Formula  Space group  Functional  Calculated Eg^dir [eV]  Directionally averaged hole effective mass (harmonic mean) [mₑ]
ordered PbCdS₀.₅Se₁.₅  P3m1  HSE06  2.167  0.555